PBEsol run on a 6-atom Cu cluster on θ-TaN(0001), with a full layer of NH in the places of the next N, lowest form found, unreacted with the surface (remark: the same calculation in r2SCAN+rVV10 missed its lab check; rests on an intact structure that is metastable against reacting with the surface; an idealized termination) finished: E_4 + E_2 − EN (adsorbed clusters, N the total number of atoms) = 1.47 eV
RPBE on rescaled rev-vdW-DF2 geometries run on S* on Si-terminated Mo3Si(110), most favorable site, 1.5 S atoms nm⁻² (remark: the same calculation in rev-vdW-DF2 missed its lab check on pure metals) finished: energy change on adsorbing one sulfur atom from gaseous H2S, leaving H2 in the gas phase (negative if energy is released) = -1.38 eV